RbAgThCl6 (P-31c) / r²SCAN+rVV10 / band centre from the valence band top (filled shells, Th 5f) -1.95 eV / electrons per atom (filled shells, Cl 3p) 5.4 / band centre from the valence band top (filled shells, Cl 3p) -2.33 eV
Pt$_{3}$Co (P4/mmm) / r²SCAN / elastic constant (C11) 471 GPa / elastic constant (C12) 120 GPa / elastic constant (C13) 190 GPa / elastic constant (C33) 342 GPa / elastic constant (C44) 96.8 GPa / elastic constant (C66) 58.8 GPa
CaHfAs2 (R-3m) / r²SCAN / wavelength (dip in reflectance) 420 nm / reflectance (dip in reflectance) 28 %
HgNa$_{3}$K$_{3}$F$_{8}$ (R$\bar{3}$m) / r²SCAN shifted to the HSE06 gap / refractive index at 589 nm (across c) 1.44 / refractive index at 589 nm (along c) 1.43
Pd$_{3}$Pr$_{2}$Ge$_{5}$ (Ibam) / r²SCAN / width of hyperbolic range 0.00 eV / mean interband ε2 from 800 to 2500 nm 42
Ga$_{5}$Ni$_{2}$Hf$_{4}$ (P2/m) / r²SCAN / states at Fermi level with spin-orbit coupling 0.43 per eV per atom
BaFe$_{2}$P$_{4}$O$_{14}$ (C2/c) / r²SCAN+U / effective density of valence states at 300 K 2.1e+20 per cm³ / distance to the next valence band of its spin 0.00 eV / distance to the valence top of the other spin 0.13 eV
AlGa$_{5}$Mg$_{6}$ (Immm) / r²SCAN / shear modulus 29.9 GPa / Young's modulus 76.2 GPa / Poisson ratio 0.27 / density 3.91 g/cm³ / hydrostatic bulk modulus 55.6 GPa / universal anisotropy index 0.10